First-principles data

We ran r2SCAN meta-GGA on substitutional O on the N site (site 2 of 7) in YSc5AlN7 (space group Cm) (1/14 substitution) and found that its energy of substitution is -3.0 eV.

When Ge substituting for Al (next to 6 Rh and 2 Ru) in RuRh5Al6 (space group Immm) (1 in 12) is calculated with r2SCAN meta-GGA (remark: doubtful), the energy of substitution is 1.7 eV.

When substitutional Na on the Pt site in tetragonal platinum(II) sulfide (1/16 substitution) is calculated with PET-MAD-S 1.6 (machine-learned potential), the energy of substitution is -0.1 eV.

When substitutional Cd on the Mo site in TaMoN (space group P4/nmm) (1/8 substitution) is calculated with DFT (PBEsol), the energy of substitution is 2.9 eV.

When substitutional Ge on the Ga site in Ta4GaTe4Se4 (space group F-43m) (1/4 substitution) is calculated with HSE06 hybrid DFT, the energy of substitution is 1.4 eV.

We ran MACE-MPA-0 (machine-learned potential) on substitutional Al on the Co site in Fe6CoPt (space group Pmmm) (1/4 substitution) and found that its energy of substitution is -0.4 eV.

When substitutional Sb on the Bi site in Ga2SnBi2 (space group I4/mmm) (1/10 substitution) is calculated with DFT-LDA, the energy of substitution is 0.1 eV.

When Sb substituting for P in hexagonal BiPO4 (space group P3121) (1 in 6) is calculated with SevenNet-l3i5 (machine-learned potential), the energy of substitution is 5.0 eV.